DFT results

| compound | system | functional | remark | ΔG(separated reactants → reactant complex) at 25 °C [kJ mol⁻¹] | ΔG_TS1 relative to the sum of the isolated reactants (Te–Br bond making, T = 25 °C) [kJ mol⁻¹] | Gibbs energy of the first intermediate relative to the separated reactants, with the bond whole and no new group other than water on the metal, 25 °C [kJ mol⁻¹] | ΔG of INT2 relative to the separated reactants (bond intact, oxidant cleaved, no new non-water ligand on the metal, 25 °C) [kJ mol⁻¹] | Gibbs energy of the third intermediate relative to the separated reactants (with the bond whole and no new group other than water on the metal after the oxidant has split, 25 °C) [kJ/mol] |
|---|---|---|---|---|---|---|---|---|
| Zn-Te bond oxidation in an aqueous medium with Br2 as the oxidizing agent (ZnTe represented by a Zn(OH)(H2O)2-TeH cluster) | 1 M etchant, +3 explicit H2O, multi-step oxidation | ωB97M-V/C-PCM//B3LYP-D4 | this method missed its lab check; includes the metal's uptake of water; the metal may hold too few waters | -3.4 | 0.6 | -84.1 | -112.3 | -164.2 |